Computed values

r²SCAN+rVV10 predicts that an N atom (in C3H8N; bonded to 2 C, and to Si of the surface) of reacted Zr(NEtMe)4 (split into C9H24N3Zr (on O and Si) and C3H8N (on Si)) on dried a-SiO2 with strained, exposed Si atoms and 1.4 free OH groups per nm² (coverage 0.69 per nm²) (remark: one small patch, and a learned potential made the glass; the surface is metastable, as it has a lower form; other products may be lower) has an internuclear distance of the nitrogen-carbon bond of 1.46 angstrom, an adsorbate–surface N–Si bond length of 1.70 angstrom and a height h above the top non-H atom of the adsorbate-free slab of -0.2 angstrom.